First-principles data

At the HSE06 on r²SCAN geometries level, an H atom (neighbours Zn at 1.61 Å (which has 3 O); nearest O at 2.89 and 2.90 Å) at an O vacancy holding two H (charge 0; as two H on metals; the missing O was bonded to 2 Ga and 2 Zn; nearest metals Ga at 1.8 Å, Zn at 2.1 Å, Ga at 2.7 Å, Zn at 2.7 Å and Zn at 3.6 Å) in low-density amorphous structure of InGaZnO4 at 5.24 grams per cubic centimetre (remark: such values missed their lab check, which had only other elements; a learned potential made the glass; includes a lasting rearrangement of the glass) shows a ²H QCC (C_Q) of 0.062 MHz and a quadrupolar asymmetry of 0.05.